{"compound": "structurally distorted (100)-oriented cubic TaN with a bare surface", "system": "Sn atom (in C6H18N3Sn; bonded to 3 N, and to Ta of the surface) of reacted Sn(NMe2)4 (split into C6H18N3Sn (on Ta) and C2H6N (on Ta)), coverage 0.65 per nm²", "method": "r2SCAN ΔSCF on r2SCAN+rVV10 geometries", "remark": "its lab check passed, but had no case like this; the thin slab distorts; the surface is metastable, as it has a lower form; the slab is probably too thin, so it may be 0.4 eV off; its calibration, in a metal, may not carry over; other products may be lower", "Sn 3d5/2 binding energy (referenced to the Fermi level, calibrated to one measured line) [eV]": 486.57}
{"compound": "clean rutile SnO₂(110)", "system": "surface Sn atom (bonded to 5 O, and to O of the adsorbate; 1.5 Å below the adsorbate-free surface's top heavy atom; one of 2 alike) beside reacted HCOOH (split into CHO2 (on Sn) and H (on O)), coverage 0.78 per nm²", "method": "r2SCAN ΔSCF on r2SCAN+rVV10 geometries", "remark": "its lab check passed, but had no case like this; its calibration, in a metal, may not carry over; other products may be lower", "Sn 3d5/2 binding energy (referenced to the vacuum level of the adsorbate-free surface, calibrated to one measured line) [eV]": 493.37}